| Compound | Space group | System | Method | Result |
|---|---|---|---|---|
| Nb<sub>4</sub>O<sub>12</sub>Sr<sub>3</sub>(301) surface | Im-3 | - | r2SCAN+rVV10 | surface energy 1.5 J/m² |
| LaBi | Fm-3m | - | r2SCAN+rVV10 | E<sub>surf</sub> for the lowest-energy termination of the most easily formed face 0.64 J/m²; Φ (lowest-energy face, lowest-energy termination) 3.81 eV |
| Al<sub>2</sub>CaO<sub>4</sub>(010) surface | P2<sub>1</sub>/m | - | DFT-r2SCAN | surface energy 1.1 J/m² |
| Co<sub>2</sub>GaPb | Fm-3m | - | DFT-r2SCAN | largest atom-resolved magnetic moment 0.98 Bohr magnetons; magnetic polarization J 0.34 T; magnitude of the spin polarisation of the Fermi-level density of states 17 %; FM stabilisation energy against the most favourable competing order 41 meV per magnetic atom |
| PdRh2Nb4Se12 | C2/m | (40-3) surface | r2SCAN+rVV10 | surface energy 0.3 J/m² |
| CaSi(BO3)2 | R-3 | - | DFT-HSE06 | volume 9 Å3/atom |
| ScNiC2 | P4/nmm | - | DFT-r2SCAN | bulk elastic modulus 197 GPa |
| MgHgZn2Se4 | I-42m | interstitial H | r2SCAN+rVV10, against HSE06's band edges | depth of the deepest CTL from the closest band edge 0.37 eV; position of the defect's donor level below E<sub>CBM</sub> 0.37 eV; E<sub>A</sub> − E<sub>V</sub> 1.61 eV; formation energy of H_i⁺ at the VBM 0.47 eV |